* low-density non-crystalline InGaZnO4 (mass density 5.24 g/cm³), O atom (of a hydroxyl; neighbours In at 2.12 Å (which has 6 O), In at 2.22 Å (5 O); H at 0.974 Å; 0.97 Å from the defect) at interstitial H (charge -1; as a hydroxyl; nearest metals In at 2.4 Å, In at 2.5 Å, Zn at 2.6 Å, Zn at 2.8 Å and Ga at 3.1 Å): r2SCAN ΔSCF (remark: a learned potential made the glass; metals trap two of the electrons, and in HSE06 such forms are almost never as stable as charge +1; includes a lasting rearrangement of the glass; without the cell's charged background, about 0.2 eV higher per unit of positive charge) O 1s core-level binding energy shift relative to the O average in the defect-free film 0.61 eV